r2SCAN with hybrid band edges predicts that an amorphous Tm₂O₃ gate dielectric on 1L WS₂ (remark: a learned potential made the glass; this method failed its lab check; 4f levels left out) has a hole tunneling barrier of 0.54 eV.
r2SCAN predicts that Mg₂RhPt (P4/mmm, no. 123) has an electric field gradient (EFG) Vzz at platinum nuclei of -8.97 ×10²¹ V/m² and an asymmetry parameter of the electric field gradient at Pt of 0.00.
r2SCAN+rVV10 shifted to the HSE06 gap gives C₂₃H₂₇N₃O₃S (P1, no. 1) an α_direct at λ = 589 nm of 14 per μm and a maximum theoretical PV efficiency for a 0.5-micrometer-thick absorber (direct absorption only) of 16.6 %.
HSE06 predicts that a Si monovacancy (V_Si) in chalcopyrite magnesium silicon arsenide has a charge-state transition level (2-/3-) referenced to the VBM of 1.75 eV and a charge-state transition level (2-/3-) under the CBM of 0.07 eV.
r2SCAN with spin–orbit coupling predicts that Na₄Mn₃TiS₈ (R3̄m, no. 166) has a MAE per unit volume of 0.036 MJ/m³ and an E_MCA of 0.023 meV per magnetic atom.
r2SCAN with spin–orbit coupling gives NaTl2MnCl6 (I4/m) a local orbital moment on Mn for spin quantisation along the c axis of -0.007 Bohr magnetons and an orbital magnetic moment of manganese with spins along [0.69 1 0] of 0.005 Bohr magnetons.
r2SCAN+rVV10 gives AgHgCl (Pmn21) an electric field gradient (EFG) Vzz at silver nuclei of -1.46 ×10²¹ V/m², an electric field gradient (EFG) Vzz at mercury nuclei of -13.3 ×10²¹ V/m², an asymmetry parameter of the electric field gradient at Hg of 0.43, an unsigned quadrupole coupling constant (QCC) of Hg of 124 MHz and a highest ν_NQR(Hg) of 63.9 MHz.
r2SCAN with spin–orbit coupling gives CuNiPdSe4 (Imma) a MAE per unit volume of 0.096 MJ/m³ and an E_MCA of 0.081 meV per magnetic atom.
HSE06 with spin–orbit coupling predicts that lanthanum diselenide (LaSe₂) (P2₁/c, no. 14) has a σ/τ (undoped, 300 K) of 9e-06 ×10¹⁸ per Ω m s.
r2SCAN with HSE06 band edges predicts that an O self-interstitial (Oᵢ) in β-yttrium disilicate (at the allowed chemical potentials that minimize its formation energy) (remark: further charges may be stable) has an E_form at the VBM (q = +2) of -0.51 eV, an E_form at the VBM (q = +1) of 1.40 eV, an E_form at the VBM (q = 0) of 2.60 eV, an E_form at the VBM (q = -1) of 5.37 eV and an E_form at the VBM (q = -2) of 7.95 eV.
r2SCAN+rVV10 gives lead fluoroiodide (PbIF) (P4/nmm, no. 129) a calculated energy band gap of 2.14 eV.
r2SCAN+rVV10 predicts that Pm-3m NbRh3(100) on Fd-3m ZnGa2O4(100) has an interface dipole barrier of -0.26 eV.
r2SCAN predicts that Au-197 Mossbauer data on CaAu₆Zn₂ (P6/mmm, no. 191) has a ΔEQ(Au) of -2.45 mm/s, an electric field gradient (EFG) Vzz at gold nuclei of -22.8 ×10²¹ V/m² and an asymmetry parameter of the electric field gradient at Au of 0.25.
HSE06 with spin–orbit coupling predicts that electrons in Ba3Co(CN)3 (P63/m) has a thermopower S with 1e+18 carriers/cm³ at 900 K of -620 μV K⁻¹, a thermopower S with 1e+19 carriers/cm³ at 900 K of -468 μV K⁻¹, a thermopower S with 1e+20 carriers/cm³ at 900 K of -277 μV K⁻¹ and a thermopower S with 1e+21 carriers/cm³ at 900 K of -125 μV K⁻¹.
r2SCAN predicts that an amorphous Ba₂Sc₂O₅ gate dielectric on GaN (remark: a learned potential made the glass) has a volumetric mass density of the gate dielectric of 4.424 g/cm³ and a gate dielectric optical permittivity ε_opt of 3.556.
r2SCAN+rVV10 gives the 197Au Mössbauer spectrum of Rb3Na2AuP2 (P63/mmc) a ΔEQ(Au) of -7.19 mm/s, an electric field gradient (EFG) Vzz at gold nuclei of -67.8 ×10²¹ V/m² and an asymmetry parameter of the electric field gradient at Au of 0.00.
r2SCAN+rVV10 gives KAlH4P4O14 (P-1) (at 300 K) a lattice thermal conductivity along the a axis of 3.1 W/m·K, a b-axis lattice thermal conductivity of 2.2 W/m·K and a phonon thermal conductivity parallel to c of 2.8 W/m·K.
r2SCAN gives PdPtBi (C2/m, no. 12) an electric field gradient (EFG) Vzz at platinum nuclei of -1.52 ×10²¹ V/m² and an asymmetry parameter of the electric field gradient at Pt of 0.67.
r2SCAN with spin–orbit coupling gives Ni6AlGe (P4/mmm) a MAE per unit volume of 0.063 MJ/m³ and an E_MCA of 0.0057 meV per magnetic atom.
r2SCAN predicts that the 197Au Mössbauer spectrum of Mg6AuGa2 (P-62m) has a ΔEQ(Au) of 1.66 mm/s, an electric field gradient (EFG) Vzz at gold nuclei of 15.7 ×10²¹ V/m² and an asymmetry parameter of the electric field gradient at Au of 0.00.
HSE06 gives a Sn monovacancy (V_Sn) in chalcopyrite BeSnAs₂ (I4̄2d, no. 122) (remark: further charges may be stable) a charge-state transition level (+/0) referenced to the VBM of 0.04 eV and a charge-state transition level (+/0) under the CBM of 1.29 eV.
r2SCAN+rVV10 with HSE06 band edges predicts that the Cu₂CdSnTe₄(101)/orthorhombic CsPbBr₃(010) heterojunction (remark: this method missed its lab check) has a ΔEc (Cu₂CdSnTe₄ relative to CsPbBr₃) of -0.04 eV.
r2SCAN with HSE06 band edges gives a Cu interstitial defect (Cuᵢ) in paratellurite (tellurium dioxide) (at the allowed chemical potentials that minimize its formation energy) a formation energy with the Fermi level at midgap of 1.38 eV.
r2SCAN+rVV10 with HSE06 band edges gives the Bi₄Ge₃O₁₂(100)/Cu₂ZnGeS₄(001) heterojunction (remark: this method missed its lab check) a ΔEc (Bi₄Ge₃O₁₂ relative to Cu₂ZnGeS₄) of 0.51 eV.
HSE06 with spin–orbit coupling gives Tl₃SbS₄ (P1̄, no. 2) a ni(900 K) of 9.4e+14 cm^-3.
r2SCAN+U gives Ca₂CoRuO₆ (P1̄, no. 2) an elastic tensor component C44 of 57.1 GPa, an elastic tensor component C55 of 91.7 GPa, an elastic tensor component C66 of 79.7 GPa, an elastic tensor component C14 of -5.8 GPa, an elastic tensor component C15 of 15.4 GPa and an elastic tensor component C16 of 5.2 GPa.
r2SCAN predicts that NaCuC2 (P4/mmm) (at 300 K) has a median heat-carrier lifetime in the most thermally conductive direction of 1.8 ps.
r2SCAN predicts that Fe₈₇B₁₃ glass (remark: a learned potential made the glass) has an elastic modulus of 147.380 GPa.
r2SCAN predicts that La₃MgIn (C2/m, no. 12) has an unsigned quadrupole coupling constant (QCC) of In of 235 MHz and a highest ν_NQR(In) of 38.5 MHz.
r2SCAN gives SrNiN (P4/mmm, no. 123) a mean atomic volume of 17.1 Å3/atom.
r2SCAN gives Ta₂MnCoIr₂Zn₂ (P4̄m2, no. 115) an asymmetry parameter of the electric field gradient at Zn of 0.58.
HSE06 with spin–orbit coupling gives p-type conduction in cadmium sulfide (CdS) (P6₃mc, no. 186) a thermopower S with 1e+18 carriers/cm³ at 600 K of 666 μV K⁻¹, a thermopower S with 1e+19 carriers/cm³ at 600 K of 469 μV K⁻¹ and a thermopower S with 1e+21 carriers/cm³ at 600 K of 117 μV K⁻¹.